First-principles data

Calculations on the gas-phase silylation Sc(MeCp)3 + SiH4 → Sc(MeCp)2(SiH3) + MeCpH (MeCpH: 1-methylcyclopentadiene) with transition-state theory with Eckart tunneling on ωB97M-V//ωB97X-D3(BJ) (remark: not checked against measurements) yield a log10 of the bimolecular rate constant in cm³/(molecule·s) at 100 °C (high-pressure limit) of -28.9, a log10 of the bimolecular rate constant in cm³/(molecule·s) at 200 °C (high-pressure limit) of -25.7, a log10 of the bimolecular rate constant in cm³/(molecule·s) at 300 °C (high-pressure limit) of -23.5 and a log10 of the bimolecular rate constant in cm³/(molecule·s) at 400 °C (high-pressure limit) of -22.0.